DFT results

At the Slack's formula on r2SCAN+rVV10's elastic constants level, monoclinic NbS2Cl2 [#12] shows a lattice thermal conductivity at 300 K by Slack's formula of 1.9 W/(m K).
According to r2SCAN+rVV10, tetragonal Tl2PdSiS4 [#140] has an electron effective mass of 0.35 electron masses.